Simulation summary

According to HSE06 hybrid DFT, MoRh$_3$Al$_2$ (P4/mmm) (remark: without LO-TO splitting) has a highest zone-center phonon frequency of 396 cm-1.
At the DFT (PBEsol) level, SrHfIr2Al (I-4m2) (remark: without LO-TO splitting) shows a highest zone-center phonon frequency of 295 cm-1.
At the r2SCAN meta-GGA level, Sr2AuAs (Fm-3m) (remark: without LO-TO splitting) shows a highest zone-center phonon frequency of 127 cm-1.
At the SevenNet-0 (machine-learned potential) level, NaLi2AuI4 (I-42m) (remark: without LO-TO splitting) shows a highest zone-center phonon frequency of 266 cm-1.
At the r2SCAN meta-GGA level, TaPt2 (Cmcm) (-1.5% uniaxial strain along [100]) (remark: without LO-TO splitting) shows a highest zone-center phonon frequency of 189 cm-1.
At the PET-OMat-S (machine-learned potential) level, In$_5$P$_4$Sb (I-4) (same cell size and shape as In$_5$As$_4$Sb) (remark: without LO-TO splitting) shows a highest zone-center phonon frequency of 274 cm-1.
According to r2SCAN meta-GGA, Lu$_2$ZrIn (P4/mmm) (remark: without LO-TO splitting) has a highest zone-center phonon frequency of 147 cm-1.
At the r2SCAN meta-GGA level, MgCu$_2$SnSeTe$_3$ (Cm) (remark: without LO-TO splitting) shows a highest zone-center phonon frequency of 279 cm-1.